{"compound": "gaseous B(vinyl)3", "method": "PBE0-D3(BJ)", "B-C distance (centre to ligand) [Å]": 1.555, "intrinsic atomic orbital charge on the central B [e]": 0.25, "Bader charge on the central B [e]": 2.02}
{"compound": "gaseous BMe(NEtMe)", "system": "name: (ethylmethylamido)(methyl)boron", "method": "ωB97X-D3(BJ)", "B-C distance (center to ligand) [Å]": 1.574, "B-N distance [Å]": 1.385, "C-B-N angle [degrees]": 128}
{"compound": "gaseous BMe(OMe)", "system": "name: methoxo(methyl)boron", "method": "ωB97X-D3(BJ)", "B-C distance (center to ligand) [Å]": 1.568, "B-O distance [Å]": 1.336, "C-B-O angle [degrees]": 124}
{"compound": "gaseous B(CH2Ph)Cl2", "method": "PBE0-D3(BJ)", "B-C distance (centre to ligand) [Å]": 1.563, "B-Cl distance (centre to ligand) [Å]": 1.749, "intrinsic atomic orbital charge on the central B [e]": 0.24, "Bader charge on the central B [e]": 2.02}
{"compound": "product adduct in the gas-phase ligand-exchange reaction of Ta(CH3)3Cl2 with BH3 to give TaH(CH3)2Cl2 and BH2CH3", "system": "singlet state", "method": "ωB97X-D3(BJ)", "B-C distance (bond that the reaction forms) [Å]": 1.57, "B-C Mayer bond order (bond that the reaction forms)": 1.27}
{"compound": "gaseous BEt2Cl⁻", "system": "doublet, anion of: chlorodiethylborane", "method": "ωB97X-D3(BJ)", "remark": "the ion is at best metastable", "B-C distance (center to ligand) [Å]": 1.609, "B-Cl distance [Å]": 1.920, "C-B-C angle [degrees]": 119, "C-B-Cl angle [degrees]": 111}
{"compound": "gaseous B(CO)", "system": "name: carbonylboron", "method": "ωB97X-D3(BJ)", "B-C distance [Å]": 1.410}
{"compound": "gaseous B(iPr)Cl2", "system": "name: dichloro(isopropyl)borane", "method": "ωB97X-D3(BJ)", "B-C distance (center to ligand) [Å]": 1.568, "B-Cl distance (center to ligand) [Å]": 1.754, "smallest C-B-Cl angle [degrees]": 121, "largest C-B-Cl angle [degrees]": 122, "Cl-B-Cl angle [degrees]": 117}
{"compound": "first-order saddle point along the gas-phase silylation pathway from B(CH3)3 + Si2H6 to CH3B(CH3)SiH3 + SiH3CH3", "system": "singlet pathway", "method": "ωB97X-D3(BJ)", "B-C distance (breaking bond) [Å]": 1.96, "B-C Mayer bond order (breaking bond)": 0.48, "Si-Si distance (breaking bond) [Å]": 2.85, "Si-Si Mayer bond order (breaking bond)": 0.20, "B-Si distance (forming bond) [Å]": 2.07, "B-Si Mayer bond order (forming bond)": 0.82}
{"compound": "gaseous BMe2Cl", "system": "name: chlorodimethylborane", "method": "ωB97X-D3(BJ)", "B-C distance (center to ligand) [Å]": 1.564, "B-Cl distance [Å]": 1.774, "C-B-C angle [degrees]": 124, "C-B-Cl angle [degrees]": 118}
{"compound": "gaseous BMe2(NEtMe)", "system": "name: (ethylmethylamino)dimethylborane", "method": "ωB97X-D3(BJ)", "B-C distance (center to ligand) [Å]": 1.594, "B-N distance [Å]": 1.408, "C-B-C angle [degrees]": 118, "smallest C-B-N angle [degrees]": 120, "largest C-B-N angle [degrees]": 122}
{"compound": "transition state of the gas-phase ligand exchange Ru(CH3)Cp(CO)2 + BH3 → RuHCp(CO)2 + BH2CH3", "system": "singlet pathway", "method": "ωB97X-D3(BJ)", "B-C distance (forming bond) [Å]": 1.78, "B-C Mayer bond order (forming bond)": 0.75}
{"compound": "gaseous BMe(OH)2", "system": "name: dihydroxy(methyl)borane", "method": "ωB97X-D3(BJ)", "B-C distance [Å]": 1.577, "shortest B-O distance (center to ligand) [Å]": 1.368, "longest B-O distance (center to ligand) [Å]": 1.379, "smallest C-B-O angle [degrees]": 120, "largest C-B-O angle [degrees]": 123, "O-B-O angle [degrees]": 117}
{"compound": "gaseous BMeBr2", "system": "name: dibromo(methyl)borane", "method": "ωB97X-D3(BJ)", "B-C distance [Å]": 1.555, "B-Br distance (center to ligand) [Å]": 1.908, "Br-B-Br angle [degrees]": 118, "Br-B-C angle [degrees]": 121}
{"compound": "gaseous BMe(OEt)⁻", "system": "singlet, anion of: ethoxo(methyl)boron", "method": "ωB97X-D3(BJ)", "B-C distance (center to ligand) [Å]": 1.616, "B-O distance [Å]": 1.403, "C-B-O angle [degrees]": 107}
{"compound": "gaseous BMe3(OMe2)", "method": "PBE0-D3(BJ)", "B-C distance (centre to ligand) [Å]": 1.599, "B-O distance (centre to ligand) [Å]": 1.829, "intrinsic atomic orbital charge on the central B [e]": 0.29, "Bader charge on the central B [e]": 1.99}
{"compound": "gas-phase silyl group transfer between B(CH3)3 and Si2H6 producing CH3B(CH3)SiH3 and SiH3CH3", "method": "ωB97X-D3(BJ)", "B-C distance (reacting bond in the first reactant) [Å]": 1.58, "B-C Mayer bond order (reacting bond in the first reactant)": 1.19, "Hirshfeld charge on the B in the first reactant [e]": 0.20, "Si-Si distance (reacting bond in the second reactant) [Å]": 2.33, "Si-Si Mayer bond order (reacting bond in the second reactant)": 0.95, "Hirshfeld charge on the Si at the reaction site in the second reactant [e]": 0.2}
{"compound": "gaseous BMeCl⁺", "system": "singlet, cation of: chloro(methyl)boron", "method": "ωB97X-D3(BJ)", "B-C distance [Å]": 1.486, "B-Cl distance [Å]": 1.610, "C-B-Cl angle [degrees]": 180}
{"compound": "gaseous [BMe2(OMe)]2", "method": "PBE0-D3(BJ)", "B-C distance (centre to ligand) [Å]": 1.591, "B-O distance (centre to ligand) [Å]": 1.563, "intrinsic atomic orbital charge on the central B [e]": 0.42, "Bader charge on the central B [e]": 2.12, "distance between the two central atoms [Å]": 2.263}
{"compound": "gaseous BMe(OtBu)", "system": "name: (tert-butoxo)(methyl)boron", "method": "ωB97X-D3(BJ)", "B-C distance (center to ligand) [Å]": 1.570, "B-O distance [Å]": 1.336, "C-B-O angle [degrees]": 123}
{"compound": "gaseous BEtCl2", "system": "name: dichloro(ethyl)borane", "method": "ωB97X-D3(BJ)", "B-C distance (center to ligand) [Å]": 1.561, "B-Cl distance (center to ligand) [Å]": 1.751, "smallest C-B-Cl angle [degrees]": 120, "largest C-B-Cl angle [degrees]": 123, "Cl-B-Cl angle [degrees]": 117}
{"compound": "gaseous BMe2(OEt)", "method": "PBE0-D3(BJ)", "B-C distance (centre to ligand) [Å]": 1.576, "B-O distance (centre to ligand) [Å]": 1.361, "intrinsic atomic orbital charge on the central B [e]": 0.49, "Bader charge on the central B [e]": 2.12}
{"compound": "gaseous BMe(NMe2)2", "method": "PBE0-D3(BJ)", "B-C distance (centre to ligand) [Å]": 1.588, "B-N distance (centre to ligand) [Å]": 1.428, "intrinsic atomic orbital charge on the central B [e]": 0.34, "Bader charge on the central B [e]": 2.14}
{"compound": "reactant complex of the gas-phase ligand exchange Si(CH3)3(N(CH3)2) + BH3 → SiH(CH3)2(N(CH3)2) + BH2CH3", "system": "singlet state", "method": "ωB97X-D3(BJ)", "B-C distance (bond that the reaction forms) [Å]": 3.25, "B-C Mayer bond order (bond that the reaction forms)": 0.00}